DFT results

formula  method  bulk elastic modulus [GPa]
AuCu3-type ScGa₃  AM05  83